DFT results

[r2SCAN+rVV10] β-krypton difluoride: ΔEf = -0.14 eV atom⁻¹; vs expt.: KrF2 (solid): formation enthalpy = 20 kJ/mol (298 K)
[r2SCANh] SnMn2Cs2GeF6 (C222_1): computed band gap = 1.76 eV
[r²SCAN] Sr2AlSbO5 (Pc): computed smallest direct gap = 4.00 eV
[r²SCAN] CuSrC (P-1): volume per atom = 18.6 Å³/atom